First-principles data

Calculations on the aqueous cleavage of the Ge-F bond of [GeF5-F]²⁻ by acid hydrolysis with H3O⁺ (3 further explicit waters, etchant at 1 mol/L, dissociative path) with B3LYP-D4/C-PCM (remark: this method missed its lab check) yield a Gibbs energy rise at 25 °C (between the two points that set ωB97M-V's barrier) of 67.4 kJ/mol. Calculations on a free-standing 0.5 nm thick (001) film of TiSi (Pnma) (8 atomic layers, both faces Si/Ti-terminated and cut 1.13 Å above the next Si/Ti layer, 300 K, current along [100]) with RPBE on rescaled r2SCAN geometries (remark: not checked against measurements) yield a ballistic conductance per width (Fermi level shifted by -0.2 eV) of 1.84 G₀/nm, a ballistic conductance per width (Fermi level shifted by -0.1 eV) of 2.09 G₀/nm, a ballistic conductance per width (Fermi level shifted by +0.1 eV) of 2.84 G₀/nm and a ballistic conductance per width (Fermi level shifted by +0.2 eV) of 2.74 G₀/nm. With r²SCAN, we obtain for an extra Co atom in porous organosilicate glass (SiCOH) with two methyl groups to three Si (q = +2, average of the lowest-energy sites of the cells) (remark: the glass is a bond-switching model) a Bader charge of Co of 1.39 e and a net spin moment of 3 μB. Calculations on Al2NiSc (Cmcm) with RPBE yield a lattice constant a of 4.0472 Å, a lattice constant b of 9.6235 Å and a lattice constant c of 6.7565 Å. With HSE06 on r2SCAN+rVV10 geometries, we obtain for HfO₂, o-phase, Pbca, antipolar (epitaxial constraint: polar phase (011), biaxial strain -3%, orientation chosen by lowest energy for this phase) (remark: not checked against measurements) a calculated band gap of 6.10 eV. Calculations on the reaction SiH2Cl2* → SiHCl2* + H* on Si-terminated CoSi2(111) precovered with 5.4 SiCl per nm² (1.12 nm² surface supercell) with harmonic transition-state theory on RPBE//rev-vdW-DF2 yield a log10 of the backward rate constant in s⁻¹ (300 °C, per site at unit coverages) of 5.0 and a log10 of the reaction probability per collision from the gas (300 °C, if the layer doesn't block it) of -15.2. With PBEsol on r2SCAN+rVV10 geometries, we obtain for the 16-formula-unit anatase TiO₂ cell containing 1 Ca_Ti and 2 F_O (lowest-energy configuration found, relaxed to zero stress, space group P4̄m2, parent anatase axes with a ≤ b) (remark: not checked against measurements) a mean Born effective charge of O along a of -3.09 e, a mean Born effective charge of O along b of -3.09 e, a mean Born effective charge of O along c of -2.83 e, a mean Born effective charge of F along a of -2.15 e, a mean Born effective charge of F along b of -2.15 e and a mean Born effective charge of F along c of -0.92 e. With ωB97M-V//ωB97X-D3(BJ), we obtain for the gas-phase dissociative electron attachment e⁻ + 2-C4F8 → CF3CFCF + CF3⁻ (parent molecule: (E)-octafluoro-2-butene) (remark: not checked against measurements) a thermochemical threshold energy at 0 K of 2.67 eV.